When the reaction O-SnI3* + H2O → O-SnI2(OH)* + HI (co-reactant's ligand exchange; following O-H* + SnI4 → O-SnI3* + HI; the grafted Sn is bonded to two O of the surface; one surface proton has also moved) on hydroxylated wurtzite ZnO(0001) surface with a bridging OH density of 5.6 nm⁻² (1.08 nm² cell) is calculated with ωB97M-V//r²SCAN+rVV10 (remark: not checked against measurements; other bonds change too; the polar slab has an unscreened field), the reaction energy (from the separated reactants to the separated products) is 1.26 eV, the reaction energy (from the separated reactants to the adsorbed products, before desorption) is 0.85 eV and the desorption energy of the gaseous product is 0.41 eV.

We ran RPBE//rev-vdW-DF2 on the reaction HCl* → Cl* + H* on Ni-terminated δ-Ni2Si(100) (axes b < a < c) precovered with 5.7 Cl per nm² (1.05 nm² cell) (remark: not checked against measurements; an adsorbed state may be short-lived) and found that its reaction energy (each species adsorbed separately) is -0.32 eV.

We ran r²SCAN+rVV10 on the reaction Al-O + CH3OH → Al-OCH3 + H-O of one molecule with one Al-O bond in LaAlO3 in non-crystalline form (mean over 3 typical bonds) (remark: this method missed its lab check on reaction energies; a learned potential made the glass; the search is unsure in glasses with a metal; many such bonds gave no path; at some sites the attacked bond doesn't fully break) and found that its reaction energy (from the free gas and the empty glass, negative if favourable) is 2.03 eV.

We ran r²SCAN+rVV10 on the reaction Al-O + H2 → Al-H + H-O of one molecule with one Al-O bond in Al3O3N in non-crystalline form (at one 1.78 Å bond picked for a low product, with the attacked Al bonded to 4 O and 1 N, and the leaving O to 3 Al at angles of 131° and 134° to the bond) (remark: this method missed its lab check on reaction energies; a learned potential made the glass; other bonds change too; the search is unsure in glasses with a metal; the attacked bond doesn't fully break) and found that its reaction energy (from the free gas and the empty glass, negative if favourable) is 0.27 eV.

We ran RPBE//rev-vdW-DF2 on the reaction Al(CH3)3* → Al(CH3)2* + CH3* on Al-terminated Ni2Al3(10-11) (remark: this method puts whole depositions too far uphill) and found that its reaction energy (each species adsorbed separately) is -0.65 eV.

When the etch step *AlF2 + *O + HF(g) + HF(g) → *AlF2-F + *O-H + HF(g) (HF splitting its H-F bond over AlF2 and O, with a second HF as the proton's relay) on a-Al2O3 with 7.2 F atoms/nm² (at a site with one Al that starts bonded to F at 1.65, F at 1.72, O at 1.79 and O at 1.82 Å, 1.11 nm² cell) is calculated with rev-vdW-DF2//r²SCAN+rVV10 (remark: not checked against measurements; one patch of a glass that a learned potential made; one site of one small amorphous model; other bonds change too; the surface is metastable, as it has a lower form), the reaction energy (from the separated reactants to the separated products, at the best site found) is -1.85 eV.

When the reaction Al(iPr-amd)(C2H5)* → Al(C2H5)* + iPr-amd* on Al/Cu-terminated η2-CuAl(001) (axes b < c < a) (iPr-amd: N,N'-diisopropylacetamidinate) is calculated with RPBE//rev-vdW-DF2 (remark: this method puts whole depositions too far uphill), the reaction energy (each species adsorbed separately) is -0.30 eV.

When SiIN(CH3)2* → N(CH3)2* + SiI* on the Mo/Si-terminated tetragonal MoSi2(110) surface is calculated with rev-vdW-DF2 (remark: not checked against measurements; an adsorbate has partly split), the reaction energy (each species adsorbed separately) is 0.32 eV.

When the reaction O-Zr(NMe2)3* + O3 → O-Zr(NMe2)2(NMeCH2-OOOH)* (oxidant's insertion; following O-H* + Zr(NMe2)4 → O-Zr(NMe2)3* + HNMe2; the grafted Zr is bonded to one O and one OH of the surface) on SiO2(101) surface (α-cristobalite) bearing 4.9 OH/nm² as single silanols (1.63 nm² cell) is calculated with r²SCAN+rVV10 (remark: not checked against measurements; other bonds change too; the starting surface has a lower form), the reaction energy (from the separated reactants to the product) is -2.61 eV.

We ran rev-vdW-DF2 on the reaction HfHCpCl2* → HfHCpCl* + Cl* on Hf/N-terminated HfN(100) (remark: this method puts whole depositions too far uphill) and found that its reaction energy (each species adsorbed separately) is 0.18 eV.

We ran RPBE//r²SCAN+rVV10 on the etch step *NH + HCl(g) → Cl (on 1 Si) + *NH-H (HCl splitting its H-Cl bond; once the site has reacted with 1 HCl) on bare β-Si3N4(10-10) (1.32 nm² cell) (remark: not checked against measurements; other bonds change too) and found that its reaction energy (from the separated reactants to the product) is -3.54 eV.

We ran r²SCAN+rVV10 on the reaction P-O + CH3OH → P-OCH3 + H-O of one molecule with one P-O bond in borophosphosilicate glass with three B and two P to 14 Si (modelled as Si28B6P4O75) (at one 1.57 Å bond picked as typical, with the attacked P bonded to 4 O, and the leaving O to 1 P and 1 Si at an angle of 123° to the bond) (remark: this method missed its lab check on reaction energies; the glass is a bond-switching model) and found that its reaction energy (from the free gas and the empty glass, negative if favourable) is -0.08 eV.